DFT results

(101)-oriented α-cristobalite SiO₂ with a single-silanol surface concentration of 4.9 × 10¹⁴ cm⁻², C atom (in C7H19HfN2O; bonded to 2 H, N and C; one of 2 alike) of the adsorbed product of the step O-Hf(NEtMe)3* + MeOH → O-Hf(NEtMe)2(OMe)* + HNEtMe (earlier: Hf(NEtMe)4 binds at O-H and loses NEtMe as HNEtMe), surface coverage 0.61 nm⁻² by r2SCAN on r2SCAN+rVV10 geometries (remark: the product may have lower forms) → Bader charge of C (ground state) 0.46 e, Bader charge of C (with the core hole, counting its charge) -0.72 e, adsorbate's gain of Bader electrons with the core hole (which overstates the charge transfer) 0.07, range of the initial-state C 1s shifts over the like atoms (highest less lowest) 0.14 eV